Calculated properties

## gas-phase reaction CH2CHNH2 → CH2CNH + H2
RPBE//PBE0-D3(BJ) results
remark: not checked against measurements
enthalpy of reaction at 298 K: 103.4 kJ/mol

## gas-phase reaction CH3C(CH2)NC(CH3)NCCH2 → CH3C(NH)NCCH2 + CH2CCH2
CCSD(T)//PBE0-D3(BJ) results
remark: not checked against measurements
enthalpy of reaction at 298 K: 136.8 kJ/mol

## gas-phase reaction Zn(NEt2)2 + H2O → Zn(NEt2)(OH) + HNEt2
ωB97M-V//PBE0-D3(BJ) results
remark: not checked against measurements
enthalpy of reaction at 298 K: -16.5 kJ/mol
reaction Gibbs free energy at 298 K and 1 bar: -29 kJ/mol
reaction Gibbs free energy at 500 K and 1 bar: -41 kJ/mol
reaction Gibbs free energy at 700 K and 1 bar: -52 kJ/mol

## the gas-phase reaction Si(OH)(OtBu)3 → Si(OH)2(OtBu)2 + Me2C=CH2
ωB97M(2)//PBE0-D3(BJ) results
remark: not checked against measurements
enthalpy of reaction at 298 K: 66.2 kJ/mol

## gas-phase reaction SiCl(CH3)3 + cyclo[NHSiH2NHSiH2] → Si(CH3)3(cyclo[NSiH2NHSiH2]) + HCl, second reactant: a molecular model of a silazane ring of two Si; surface modeled: silicon nitride
PBE0-D3(BJ)//ωB97X-D3(BJ) results
remark: not checked against measurements; a structure keeps a stray imaginary mode
ΔH_rxn at 298 K: 28.6 kJ/mol

## exchange reaction MoCl4(g) + AlI3(g) → MoCl3I(g) + AlClI2(g)
PBE0-D3(BJ)//ωB97X-D3(BJ) results
remark: not checked against measurements
ΔH_rxn at 298 K: -16.2 kJ/mol

## gas-phase reaction Rh(cod)Cp → Rh(cyclo[CH2CH2CHCHCH2CHCHCH])Cp + H, cod: 1,5-cyclooctadiene
RPBE//PBE0-D3(BJ) results
remark: not checked against measurements
enthalpy of reaction at 298 K: 336.7 kJ/mol

## exchange reaction TiI4(g) + AlH(CH3)2(g) → TiHI3(g) + Al(CH3)2I(g)
ωB97M-V//ωB97X-D3(BJ) results
remark: not checked against measurements
ΔH_rxn at 298 K: -4.4 kJ/mol
ΔG_rxn (100 °C, 1 bar): -14.5 kJ/mol
ΔG_rxn (200 °C, 1 bar): -17.8 kJ/mol
ΔG_rxn (300 °C, 1 bar): -21.2 kJ/mol
ΔG_rxn (400 °C, 1 bar): -24.8 kJ/mol